When an ordered monolayer of the silanetriol C12H28O3Si (O-H* + R-Si(OH)3 → O-Si(OH)2R* + H2O, R = dodecyl) on monoclinic ZrO₂(-111) hydroxylated to 4.5 bridging OH nm⁻² is calculated with rev-vdW-DF2 (remark: not checked against measurements; the silanes aren't cross-linked; a small difference, which magnifies errors; at one density or more, includes a rearrangement of the surface; at one density or more, protons moved, so the layer isn't quite the equation's product), the reaction energy per added molecule (on going from 2.25 to 4.51 per nm², negative if favourable) is -1.5 eV.
When an ordered monolayer of the carboxylic acid C7HF5O2 (R-COOH → RCOO* + H*, R = pentafluorophenyl, H* on a surface anion) on clean monoclinic WO₃(001) is calculated with BEEF-vdW on rev-vdW-DF2 geometries (remark: not checked against measurements; a small difference, which magnifies errors; at one density or more, protons moved, so the layer isn't quite the equation's product), the reaction energy per added molecule (on going from 1.84 to 3.69 per nm², negative if favourable) is -1.1 eV.
When an ordered monolayer of the amine C4H11N (R-NH2 → RNH2*, R = butyl) on adsorbate-free MgO(100) is calculated with r2SCAN+rVV10 on rev-vdW-DF2 geometries (remark: not checked against measurements; a small difference, which magnifies errors), the reaction energy per added molecule (on going from 3.25 to 3.79 per nm², negative if favourable) is -0.3 eV and the reaction energy per added molecule (on going from 3.79 to 4.55 per nm², negative if favourable) is -1.1 eV.
When an ordered monolayer of the carboxylic acid C5H10O2 (R-COOH → RCOO* + H*, R = butyl, H* on a surface anion) on bare rutile TiO2(110) is calculated with r2SCAN+rVV10 on rev-vdW-DF2 geometries (remark: not checked against measurements; sensitive to the slab's thickness; a small difference, which magnifies errors; at one density or more, protons moved, so the layer isn't quite the equation's product), the reaction energy per added molecule (on going from 2.61 to 3.49 per nm², negative if favourable) is -1.4 eV.
We ran BEEF-vdW on rev-vdW-DF2 geometries on an ordered monolayer of the alkyne C10H18 (R-C≡CH → RCC* + ½ H2, R = octyl) on bare Ta(110) surface (remark: not checked against measurements; a small difference, which magnifies errors) and found that its reaction energy per added molecule (on going from 3.72 to 4.35 per nm², negative if favourable) is -4.3 eV and its reaction energy per added molecule (on going from 4.35 to 5.21 per nm², negative if favourable) is -2.9 eV.
When an ordered monolayer of the phosphonic acid C12H24F3O3P (R-PO(OH)2 → RPO3H* + ½ H2, R = 12,12,12-trifluorododecyl) on bare Rh(111) is calculated with BEEF-vdW on rev-vdW-DF2 geometries (remark: not checked against measurements; a small difference, which magnifies errors), the reaction energy per added molecule (on going from 3.22 to 4.02 per nm², negative if favourable) is -1.2 eV and the reaction energy per added molecule (on going from 4.02 to 4.60 per nm², negative if favourable) is -1.6 eV.
When an ordered monolayer of the phosphonic acid C11H25O4P (R-PO(OH)2 → RPO3H* + ½ H2, R = 11-hydroxyundecyl) on bare Pt(111) surface is calculated with optB88-vdW on rev-vdW-DF2 geometries (remark: not checked against measurements; a small difference, which magnifies errors), the reaction energy per added molecule (on going from 3.75 to 4.28 per nm², negative if favourable) is -2.0 eV.
We ran rev-vdW-DF2 on an ordered monolayer of the thiol C6HF5S (R-SH → RS* + H*, R = pentafluorophenyl, H* on a surface anion) on clean rutile SnO₂(110) slab (remark: not checked against measurements; sensitive to the slab's thickness; a small difference, which magnifies errors) and found that its reaction energy per added molecule (on going from 1.86 to 2.33 per nm², negative if favourable) is -1.6 eV and its reaction energy per added molecule (on going from 2.33 to 3.11 per nm², negative if favourable) is -1.4 eV.
When an ordered monolayer of the carboxylic acid C5H10O2 (R-COOH → RCOO* + H*, R = butyl, H* on a surface anion) on clean rutile GeO₂(110) slab is calculated with BEEF-vdW on rev-vdW-DF2 geometries (remark: not checked against measurements; sensitive to the slab's thickness; a small difference, which magnifies errors; at one density or more, protons moved, so the layer isn't quite the equation's product), the reaction energy per added molecule (on going from 3.74 to 4.20 per nm², negative if favourable) is 0.5 eV.
We ran r2SCAN+rVV10 on rev-vdW-DF2 geometries on an ordered monolayer of the phosphonic acid C10H6F17O3P (R-PO(OH)2 → RPO3H* + H*, R = 1H,1H,2H,2H-perfluorodecyl, H* on a surface anion) on bare tetragonal SrTiO3(001), SrO-ended (remark: not checked against measurements; a small difference, which magnifies errors; at one density or more, protons moved, so the layer isn't quite the equation's product; at one density or more, includes a rearrangement of the surface) and found that its reaction energy per added molecule (on going from 1.65 to 2.20 per nm², negative if favourable) is -4.3 eV and its reaction energy per added molecule (on going from 2.20 to 3.30 per nm², negative if favourable) is -3.0 eV.
We ran BEEF-vdW on rev-vdW-DF2 geometries on an ordered monolayer of the aminosilane C8H21NSi (O-H* + R-SiMe2(NMe2) → O-SiMe2R* + HNMe2, R = butyl) on hydroxylated wurtzite ZnO(0001), with 5.6 bridging OH per nm² (remark: not checked against measurements; the polar slab has an unscreened field; a small difference, which magnifies errors) and found that its reaction energy per added molecule (on going from 2.22 to 2.77 per nm², negative if favourable) is -1.3 eV.
We ran rev-vdW-DF2 on an ordered monolayer of the carboxylic acid C12H25NO2 (R-COOH → RCOO* + H*, R = 11-aminoundecyl, H* on a surface anion) on adsorbate-free Cu₂O(111) (remark: not checked against measurements; a non-stoichiometric surface may be more stable; a small difference, which magnifies errors; at one density or more, not every molecule is bonded to the surface; at one density or more, protons moved, so the layer isn't quite the equation's product; at one density or more, includes a rearrangement of the surface) and found that its reaction energy per added molecule (on going from 3.23 to 4.84 per nm², negative if favourable) is -1.9 eV.